DFT results

Pd-for-Si substitution at one site 5.1 Å below the Si-terminated C49-TiSi2(021) surface, axes a < c < b by RPBE on rescaled rev-vdW-DF2 geometries (remark: the same calculation in rev-vdW-DF2 missed its lab check on pure metals; the real surface would probably be partly covered by its own adatoms) → substitution energy (Pd taken from solid Pd, Si returned to solid Si) 0.04 eV